Calculated properties

CrN (I4/mmm); r2SCAN; lattice constant a 2.947 Å; lattice constant c 4.144 Å; density 6.091 g/cm³; mean distance to the nearest neighbour 2.072 Å; shortest distance from N to its first shell of neighbours 2.072 Å; longest distance from N to its first shell of neighbours 2.084 Å [experiment: CrN (fcc, Fm-3m): density = 6.14 g/cm³]
magnesium mercury sulfide MgHg2S3 (No. 9); SevenNet-0 (machine-learned potential); volume 26 Å³ per atom
intermetallic Mn3Co4Ga (No. 123); r2SCAN; volume 12 Å³ per atom
C10H6F6N2O2 (No. 2), at 2 gigapascals; r2SCAN+D3(BJ); longest distance from C to its first shell of neighbours 1.406 Å; change in volume -9.545 %
intermetallic AgCuAu3Sn3 (No. 156), -3% isotropic strain within the (10-10) plane; PET-OMat-S (machine-learned potential); volume 22 Å³ per atom
strontium gallium silicide Sr4GaSi3 (No. 25); r2SCAN; formation energy -0.5 eV per atom
Zr5Si4 (R-3m), +2.25% biaxial strain in the (0001) plane, other dimensions held; PBEsol; density of states within about 0.2 eV of the Fermi level 0.376 states/eV per atom; mean in-plane stress, positive in tension 5.156 GPa
As1 Ga4 N2 P1 (No. 156), ordered P3m1 structure with 10% unlike-atom pairs; r2SCAN; density of states within about 0.4 eV of the Fermi level 0.057 states/eV per atom; energy relative to the P3m1 order with 40% unlike pairs -23.90 meV/atom